(110) WRuGe₂ surface in Fm3̄m, cubic, 6.5 Å film by HSEsol+SOC → computed band gap 0.00 eV
Ca2MgAg3 in P-3m1 by HSE06 hybrid DFT → computed band gap 0.00 eV
Ba2PtAuAl4, (010) film, about 8 Å thick (on the ordered crystal's own axes), with In for the outermost Al by HSE06 hybrid DFT → computed band gap 0.00 eV
ScAl₂B₃N₆ in P31m, trigonal by HSE06 hybrid DFT → computed band gap 4.94 eV
(100) Ag₂Cu₃ surface in P4/mmm, tetragonal, 4.2 Å film by DFT-LDA → computed band gap 0.00 eV
MgHf₃Pt₂ in Pmc2₁, orthorhombic by DFT (PBEsol) → computed band gap 0.00 eV
(110) ordered TiGe₀.₅Si₁.₅ surface in Pmm2, orthorhombic, 4.5 Å film by DFT (PBEsol) → computed band gap 0.00 eV
(001) ordered KTe₀.₅Se₁.₅ surface in P2₁/c, monoclinic, 18.8 Å film by GAM → computed band gap 1.83 eV
(010) B₄P₂AsSb surface in Cm, monoclinic, 5.0 Å film by HSE03 → computed band gap 0.38 eV
Ag₄Hg₂Sn₂Se₃STe₄ in Cm, monoclinic by HSE06 hybrid DFT → computed band gap 0.18 eV
Ni₃PdB₂ in Pm, monoclinic by optB88-vdW → computed band gap 0.00 eV
(010) LaYPd₂In₄ surface in Amm2, orthorhombic, 6.8 Å film by r²SCAN+D3(BJ)-ATM → computed band gap 0.00 eV